Computed values

Task: estimate the DFT-r2SCAN result for LaTiSbO6 (space group P312).
Answer: heat of formation -2.84 eV per atom

Q: What does DFT-r2SCAN give for LuAgSb2 (space group P4/nmm)?
A: The volume is 23.8 Å³ per atom.

Q: What does DFT-PBE give for AlHfTaO6 (space group C2/m)?
A: The magnetization M is 0.00 μ_B/atom.

Q: What does DFT-r2SCAN give for Cs2Be2S3O12 (space group Imm2)?
A: The magnetization M is 0.00 μ_B/atom.

Q: What does r2SCAN+U give for Fe2MnLi3F12 (space group P21/c)?
A: The ρ is 3.52 g/cm^3 and the signed distance to the hull of all other phases (positive above) is 4 meV atom⁻¹.

Q: What does DFT-PBE give for HfCrSi (space group Pnma)?
A: The volume is 15.2 Å³ per atom.

Q: What does r2SCAN+U give for NiReF6 (space group Fm-3m)?
A: The calculated Eg is 2.42 eV.

Q: What does DFT-PBE give for zircon-type TbAsO4 (remark: 4f moments left out)?
A: The magnetization M is 0.00 μ_B/atom.

Task: estimate the DFT-HSE06 result for Ag5Li7Se6 (space group C2).
Answer: calculated Eg 1.85 eV

Task: estimate the DFT-r2SCAN result for Au2GdSi2 (space group I4/mmm).
Answer: heat of formation -0.60 eV per atom

Task: estimate the DFT-PBE result for TiRbSe2 (space group R-3m).
Answer: volume 25.7 Å³ per atom

Task: estimate the DFT-HSE06 result for Li2GeN2 (space group P21/c).
Answer: calculated direct band gap 4.24 eV

Task: estimate the DFT-PBE result for ZrCo2Be (space group R-3m).
Answer: heat of formation -0.17 eV per atom

Q: What does DFT-HSE06 give for Ho2Ba3O6 (space group Cmcm) (remark: 4f moments left out)?
A: The magnetization M is 0.00 μ_B/atom.

Task: estimate the DFT-r2SCAN result for UK2F6 (space group P-62m).
Answer: calculated direct band gap 1.11 eV

Q: What does DFT-r2SCAN give for Ca3Mn5O12 (space group R3)?
A: The calculated Eg is 0.67 eV.